r2SCAN+rVV10 run on amorphous HfO2 with 6.7 OH per nm², full inhibitor layer of 1-octanethiol (bound by OctSH + OH* → C8H17S* + H2O), 1.19 nm² cell, 4.2 molecules per nm² (remark: one patch of a glass that a learned potential made; the full layer is unfavourable at 200 °C and 100 Pa) finished: diameter of the largest gap after removing the most weakly bound molecule = 0.5 Å, vdW surface coverage fraction = 1, maximum opening diameter = 0.0 Å, mean height of the topmost atoms of the molecules above the surface = 8.6 Å